DFT results

crystal & case & theory & remark & result \\
\hline
Ru(tmm)(CO)2* → Ru(CO)2* + tmm* on the Ru(0001) surface & tmm: trimethylenemethane & optB88-vdW//rev-vdW-DF2 & the same calculation in rev-vdW-DF2 missed its lab check; the saddle has no imaginary mode on a rigid slab & activation barrier from the adsorbed reactant 0.65 eV \\
CCCHCHCHCC(ads) → CHCHCC(ads) + CHCC(ads) on Mo(110) & - & rev-vdW-DF2 & this method missed its lab check & activation barrier from the adsorbed reactant 1.13 eV \\
reaction Rh(EtCp)(CO)2* → Rh(EtCp)(CO)* + CO* on Rh(111) & - & RPBE//rev-vdW-DF2 & it probably has a faster way to split & activation barrier from the adsorbed reactant 0.10 eV; energy of the transition state relative to the gas-phase reactant -1.25 eV \\